Computed values

- Mo$_{2}$Ga$_{2}$C (P6$_{3}$/mmc): PET-OMAD-S (machine-learned potential) formation energy from the elements -0.19 eV/atom
- Ag2Au (P-3m1): rSCAN density of states within about 0.2 eV of the Fermi energy 0.261 states/eV per atom, average v$_{F}$ 13.55 10⁵ m/s
- Nb3PtO8 (Cm): PBEsol+DMFT maximum long-time d-shell magnetic moment in the paramagnetic phase 0.218 Bohr magnetons, largest instantaneous d-electron local moment 1.420 Bohr magnetons, quasiparticle mass renormalization 1.117
- Ag$_{4}$Zn$_{2}$SnSiO$_{8}$ (P1), -2.4% biaxial strain in the (100) plane: DFT (r2SCAN) calculated min. direct gap 0.538 eV
- Ti$_{2}$TaMoC$_{3}$ (P$\bar{1}$), +0.5% biaxial strain in the (010) plane: DFT (r2SCAN) average volume per atom 11.8 Å³/atom
- Mg$_{4}$CuGa (I422), +0.8% biaxial strain in the (110) plane: vdW-DF-cx (remark: doubtful) energy difference ΔE with respect to the unstrained lattice 0.738 meV per atom
- VAlF$_{5}$ (Immm): DFT-PBEsol average volume per atom 12.0 Å³/atom
- In$_{2}$BP$_{2}$As (Cm): DFT-PBEsol formation energy from the elements -0.02 eV/atom
- IrRh4 (I4/m): DFT (r2SCAN) lattice parameter a 6.022 angstrom, c 3.806 angstrom, volumetric mass density 14.53 g/cc, nearest-neighbor distance averaged over all atoms 2.681 angstrom
- NbVSe$_{4}$ (Pm), on the lattice of NbMoSe4: DFT (r2SCAN) density of states within about 0.2 eV of the Fermi energy 0.202 states/eV per atom, spin polarization near the Fermi level -67.94 %, largest on-site spin moment 1.386 Bohr magnetons
- TiWMoCo (Imm2), +0.5% uniaxial strain along [010]: hybrid DFT (HSE06) calculated band gap 0.00 eV
- GaVS$_{4}$ (Pnc2): hybrid DFT (HSE06) average volume per atom 18.2 Å³/atom